Computed values

Q: What does r²SCAN give for Mg3Rh3Sn (R-3m)?
A: The shear modulus is 68.1 GPa, the Young's modulus is 172 GPa, the Poisson ratio is 0.26, the density is 6.97 g/cm³, the hydrostatic bulk modulus is 118 GPa and the universal anisotropy index is 0.08.

Task: estimate the r²SCAN result for Al2Pd3NiLa2 (P3m1).
Answer: shear modulus 32.3 GPa, Young's modulus 86.4 GPa, Poisson ratio 0.34, density 7.26 g/cm³, hydrostatic bulk modulus 86.4 GPa and universal anisotropy index 0.34

Q: What does r²SCAN give for La6In2C (Fm-3m)?
A: The shear modulus is 26.4 GPa, the Young's modulus is 65.2 GPa, the Poisson ratio is 0.23, the density is 6.48 g/cm³, the hydrostatic bulk modulus is 40.6 GPa and the universal anisotropy index is 0.02.

Task: estimate the r²SCAN result for Ti2CrIr2CuAl2 (P-4m2).
Answer: shear modulus 88.4 GPa, Young's modulus 229 GPa, Poisson ratio 0.29, density 9.64 g/cm³, hydrostatic bulk modulus 185 GPa and universal anisotropy index 1.3